Simulation summary

Crystal & Space group & Case & Functional & Result \\
\hline
VBiMgO$_{5}$ & No. 14 & +2.4% biaxial strain in the (001) plane, other dimensions held & PBEsol & average nearest-neighbor distance ⟨d$_{NN}$⟩ 1.861 Å; distance from vanadium to the closest atom in its first coordination shell 1.688 Å; distance from vanadium to the furthest atom in its first coordination sphere 1.743 Å \\
MnBr$_{2}$ (manganese bromide) & No. 12 & +1.6% biaxial strain in the (001) plane, other dimensions held & r2SCAN+rVV10 & average nearest-neighbor distance ⟨d$_{NN}$⟩ 2.695 Å; distance from bromine to the closest atom in its first coordination shell 2.695 Å; distance from bromine to the furthest atom in its first coordination sphere 2.702 Å \\
Zr$_{3}$GeO$_{8}$ & No. 47 & +3% uniaxial strain along [010], other dimensions held & r2SCAN & average nearest-neighbor distance ⟨d$_{NN}$⟩ 2.049 Å; distance from zirconium to the closest atom in its first coordination shell 2.071 Å; distance from zirconium to the furthest atom in its first coordination sphere 2.171 Å \\
AlInTi$_{6}$C$_{2}$ & No. 123 & +4.5% shear strain between [001] and [100] & PBEsol & average nearest-neighbor distance ⟨d$_{NN}$⟩ 2.243 Å; distance from carbon to the closest atom in its first coordination shell 2.077 Å; distance from carbon to the furthest atom in its first coordination sphere 2.090 Å \\